r²SCAN predicts that InGaAlN$_3$ (indium gallium aluminum nitride) [#156] (biaxial ε$_∥$ = -3%, (11-20) plane) (remark: without LO-TO splitting) has a highest optical phonon frequency at Γ of 810 cm-1.

r²SCAN gives the Ag-Al compound AgAl$_4$ [#166] a phonon resistivity ρ$_{ph}$ perpendicular to c at T = 300 K of 4.788 micro-ohm cm, a phonon-limited electrical resistivity ρ$_c$ at 300 K of 5.214 micro-ohm cm, a λ$_{ep}$ of 0.367 and an electron mean free path at 300 K of 18.68 nm.

Experimentally, VB (Cmcm) has a formation enthalpy of -33.1 kcal/mol (298 K). LDA gives CrB-type VB [Cmcm] an E$_{form}$ of -0.89 eV atom⁻¹.

PBE0 gives Ga6ScAlO12 [R-3] (remark: doubtful: it includes the strain energy of another functional's geometry) a ΔH$_{mix}$ relative to Ga$_3$ScO$_6$ (R-3) and Ga$_3$AlO$_6$ (R-3) of -8.875 meV per atom.

TPSS predicts that the Y-Ti-Al compound YTi$_2$Al$_4$ [#139] has an E$_{form}$ of -0.44 eV atom⁻¹.

GGA-PBEsol predicts that SrZn2AlSi [Imm2] (on the lattice of CaZn2AlSi) has a DOS near E$_F$ (about ±0.2 eV) of 0.196 states/eV per atom, a directionally averaged bare plasma frequency of 4.415 eV and a direction-averaged ρλ of 22.00 10⁻¹⁶ Ω m².

PET-OMat-S (machine-learned potential) predicts that the Cr-Ni-Ir-Pt compound CrNiIrPt [#47] has an E$_{form}$ of -0.14 eV atom⁻¹.

AK13 predicts that MgZnSeS [Pna21] has an orientationally averaged electronic relative permittivity ε$_r$,∞ of 4.182 and an orientationally averaged refractive index in the long-wavelength limit of 2.045.

ωB97X predicts that Ni$_2$GeO$_6$ [#12] has a calculated E$_g$ (direct) of 7.717 eV.

PBE0+SOC predicts that Al$_2$GeS [#122] (biaxial ε$_∥$ = -0.5%, (110) plane) has a calculated E$_g$ (direct) of 2.742 eV, a strain energy E$_s$ of 0.509 meV per atom and a mean in-plane stress σ$_∥$ (positive = tensile) of -0.747 GPa.

LDA gives the Hf-Cu-Zn compound HfCu$_4$Zn [#216] a DOS near E$_F$ (about ±0.2 eV) of 0.185 states/eV per atom.

GGA-PBEsol predicts that the Mn-Ag-Zn-In compound MnAgZnIn [#99] (under uniaxial strain of -2.25% in the [110] direction) (remark: doubtful: it relaxed to a cell whose proportions differ from the given one's by over 8%) has a lowest Γ-point phonon frequency excluding acoustic modes (imaginary reported as negative) of 72.52 cm-1.

MACE-MPA-0 (machine-learned potential) gives the Y-Ru-Ni-Zn compound Y$_2$RuNiZn [#44] an incompressibility of 85 GPa.

HSE gives LaPdPb$_2$Si (lanthanum palladium lead silicide) [#107] (in the LaPdGe$_2$Si lattice) a DOS near E$_F$ (about ±0.2 eV) of 0.215 states/eV per atom.

r²SCAN predicts that Cd3Hg2Se5 [I-4m2] (+1% uniaxial strain along [100]) has a calculated electronic band gap of 0.26 eV.

LDA gives SrMg$_2$SbBi [#156] a directional harmonic mean hole mass ⟨1/m$_h$*⟩⁻¹ of 0.168 m0, a VRH shear modulus G of 27.18 GPa, an aggregate Young's modulus Y (VRH) of 67.07 GPa, an elastic constant C$_{11}$ of 80.76 GPa and an elastic constant C$_{12}$ of 26.65 GPa.